Zn2Sc2O5 [P-3m1] by SevenNet-l3i5 (machine-learned potential) → formation enthalpy -2.43 eV per atom
Au8Ge [I4/mmm] by PBEsol → formation enthalpy 0.03 eV per atom
RhAgCuI6 [R3] by r²SCAN+D3(BJ) → formation enthalpy -0.46 eV per atom
BiSbSTe2 [Cm] by rev-vdW-DF2 → formation enthalpy -0.23 eV per atom
CuAuSrSi2 [I-4m2] by vdW-DF3-opt2 (remark: doubtful: it includes the strain energy of another functional's geometry) → formation enthalpy -0.45 eV per atom
Pt5NbTa3 [Imm2] by PET-OMat-S (machine-learned potential) → formation enthalpy -0.54 eV per atom
HgCd5S3Se3 [Cm] by PBEsol → formation enthalpy -0.52 eV per atom
Al2In6As7Sb [P3m1] by r²SCAN → formation enthalpy -0.38 eV per atom
AlAuTi [P-6m2] by HSE06 (remark: doubtful: it includes the strain energy of another functional's geometry) → formation enthalpy -0.48 eV per atom
TiZrN [Pmn2_1] by LDA (remark: doubtful: it includes the strain energy of another functional's geometry) → formation enthalpy -1.67 eV per atom
Au2Zr3Hf [P4mm] by LDA (remark: doubtful: it includes the strain energy of another functional's geometry) → formation enthalpy -0.44 eV per atom
LaCoPoO6 [P312] by optPBE-vdW (remark: doubtful: it includes the strain energy of another functional's geometry) → formation enthalpy -1.82 eV per atom
VNbRbCsN4 [F-43m] by PET-OMAD-S (machine-learned potential) → formation enthalpy -0.88 eV per atom
RhIrNb2 [P4/mmm] by SevenNet-l3i5 (machine-learned potential) → formation enthalpy -0.45 eV per atom
zinc metagermanate ilmenite by r²SCAN+D3(BJ) → formation enthalpy -1.79 eV per atom
Ag4TeO4S [P2_13] by MS1 (remark: doubtful: it includes the strain energy of another functional's geometry) → formation enthalpy -0.69 eV per atom
Mo2W3S7Se3 [Cm], sheet, number of layers: 1 by r²SCAN+D3(BJ) → formation enthalpy -0.83 eV per atom
Ag6P2Te7S [Pm] by PBEsol+D3 (remark: doubtful: it includes the strain energy of another functional's geometry) → formation enthalpy 0.22 eV per atom
Hf2TaS4TeSe [Cm] by rVV10 → formation enthalpy -1.13 eV per atom
Mo4S5Se2Te [Pm] by r²SCAN+D3(BJ)-ATM+SOC → formation enthalpy -0.87 eV per atom
Cs6Sn2BiSb5 [P1] by r²SCAN → formation enthalpy -0.50 eV per atom
lithium hafnium chloride [R-3] by vdW-DF2 (remark: doubtful: it includes the strain energy of another functional's geometry) → formation enthalpy -2.13 eV per atom
La2IrRhB2N2 [P-4m2] by HSE06 (remark: doubtful: it includes the strain energy of another functional's geometry) → formation enthalpy -1.23 eV per atom
Pd3AuZn4 [P4/mmm] by vdW-DF2 (remark: doubtful: it includes the strain energy of another functional's geometry) → formation enthalpy -0.36 eV per atom